DFT results

At the DFT (r2SCAN) level, CoAl<sub>2</sub> in Fd-3m, no. 227 shows a volume of 13.0 Å³ per atom.
At the r2SCAN+rVV10 level, Ag<sub>3</sub>SeCl in R3, no. 146 shows a volume of 22.1 Å³ per atom.
At the r2SCAN+rVV10 level, La<sub>2</sub>CuZrO<sub>6</sub> in P2<sub>1</sub>/c, no. 14 shows a net magnetic moment of 0.00 μB per atom.
At the DFT (r2SCAN) level, beta-Be<sub>3</sub>N<sub>2</sub> shows a density of 2.70 g/cm³, an energy above competing phases of 31 meV/atom and a cohesive energy of 5.38 eV/atom. In experiments on Be3N2 (P63/mmc), the density is 2.71 g/cm³ (β, hexagonal, theoretical (X-ray) density).